DFT results

Task: estimate the PBEsol ΔSCF on r²SCAN geometries result for a pair made of Hf replacing Si and a Si antisite on the N site in β-Si3N4 (charge +3, on the N site with 3 Si at 1.73 to 1.74 Å, atom: N with 4 Si at 1.85 to 1.87 Å, 4.5 Å from the defect) (remark: such values missed their lab check).
Answer: N 1s binding energy shift with respect to the corresponding site in the pristine bulk 2.81 eV and N 1s XPS chemical shift vs. the mean of all nitrogen sites in the defect-free crystal 2.91 eV

Task: estimate the r²SCAN ΔSCF on r²SCAN+rVV10 geometries result for an N atom (in C9H24N3Ti; bonded to 2 C and Ti; one of 3 alike) of the adsorbed product of the step O-H* + Ti(NEtMe)4 → O-Ti(NEtMe)3* + HNEtMe on hydroxylated anatase TiO2(001), with 4.7 terminal OH per nm² (coverage 0.78 per nm²) (remark: not checked against measurements; the real surface's full reconstruction is left out; the product may have lower forms).
Answer: core-level N 1s binding-energy shift (relative to N bonded to 2 C and Ti in gaseous Ti(NEtMe)4) 0.22 eV, initial-state part of the N 1s shift (relative to N bonded to 2 C and Ti in gaseous Ti(NEtMe)4) 1.06 eV and final-state (screening) part of the N 1s shift (relative to N bonded to 2 C and Ti in gaseous Ti(NEtMe)4) -0.84 eV

Q: What does PBEsol ΔSCF on HSE06 geometries give for an N atom (bonded to 2 Al at 1.90 to 1.91 Å and 2 Ga at 1.95 to 1.97 Å; 3.2 Å from the defect's centre; 4.1 Å into the Al0.25Ga0.75N from the interface at the Ga face (0001) of Al0.25Ga0.75N) at an N vacancy (charge +1; 4.0 Å into the Al0.25Ga0.75N from the interface at the Ga face (0001) of Al0.25Ga0.75N) in a stack of Al2O3 on Al0.25Ga0.75N(0001) (remark: atoms' shifts narrowly missed their lab check; one small model of the interface; the glass has partly ordered)?
A: The N 1s BE shift (reference: mean line position inside defect-free Al0.25Ga0.75N) is 0.22 eV, the initial-state contribution to the N 1s core-level shift relative to the mean line position inside defect-free Al0.25Ga0.75N is 0.18 eV and the N 1s core-level shift due to final-state screening, measured from the interior average of the Al0.25Ga0.75N with the defect absent is 0.04 eV.

Q: What does r²SCAN ΔSCF on r²SCAN+rVV10 geometries give for an N atom (bonded to 2 C and Hf; N-C 1.45 Å, N-Hf 2.06 Å) of intact adsorbed HfCp(NMe2)3 on dimerized Si(100) (2×1) with a monolayer of F, one on each dimer atom (at a coverage of 0.85/nm²) (remark: not checked against measurements; partly dissociated, with a bond stretched by over 18%; at best metastable, as a reacted form is lower)?
A: The nitrogen 1s core-electron binding-energy shift relative to N bonded to 2 C and Hf in gaseous HfCp(NMe2)3, averaged over 3 such atoms is 0.60 eV, the initial-state contribution to the N 1s core-level binding-energy shift relative to N bonded to 2 C and Hf in gaseous HfCp(NMe2)3, averaged over 3 such atoms is 1.58 eV and the screening part of the nitrogen 1s chemical shift, ref. N bound to 2 C and Hf in gaseous (C5H5)Hf(NMe2)3, averaged over 3 such atoms is -0.98 eV.

Task: estimate the RPBE ΔSCF on r²SCAN+rVV10 geometries result for an N atom (in FN; bonded to F, and to 4 Cu of the surface) of reacted NF3 (split into FN (on Cu) and 2 × F (on Cu)) on adsorbate-free Cu (100) facet (at a coverage of 0.99/nm²) (remark: not checked against measurements; other products may be lower).
Answer: XPS chemical shift of N 1s vs. N bonded to 3 F in NF3(g) (adsorbate-free surface work function added) -11.16 eV

Q: What does r²SCAN ΔSCF on r²SCAN+rVV10 geometries give for an N atom (in C8H21N2Sn; bonded to 2 C and Sn, and to Zn of the surface; one of 2 alike) of the adsorbed product of the step O-H* + Sn(tBu)(NMe2)3 → O-Sn(tBu)(NMe2)2* + HNMe2 on hydroxylated wurtzite ZnO(0001), with 5.6 bridging OH per nm² (coverage 0.92 per nm²) (remark: not checked against measurements; the slab has an unscreened polarization field; the product may have lower forms)?
A: The core-level N 1s binding-energy shift (relative to N bonded to 2 C and Sn in gaseous Sn(tBu)(NMe2)3) is -1.71 eV, the initial-state part of the N 1s shift (relative to N bonded to 2 C and Sn in gaseous Sn(tBu)(NMe2)3) is -0.37 eV and the final-state (screening) part of the N 1s shift (relative to N bonded to 2 C and Sn in gaseous Sn(tBu)(NMe2)3) is -1.34 eV.